{"compound": "V3Al", "space_group": "No. 123", "method": "r2SCAN-L", "atomic volume [Å3/atom]": 13.8}
{"compound": "BaSrCaFeO5", "space_group": "No. 44", "system": "under an applied pressure of 4 GPa", "method": "optB86b-vdW", "total magnetic moment per atom [μB per atom]": 0.25}
{"compound": "Ti4CAs2N", "space_group": "No. 164", "system": "using the Ti4CSb2N cell parameters", "method": "HSEsol", "computed energy band gap [eV]": 0.00}
{"compound": "K4Cu4SeS3", "space_group": "No. 44", "method": "hybrid DFT (HSE06)", "computed energy band gap [eV]": 1.45}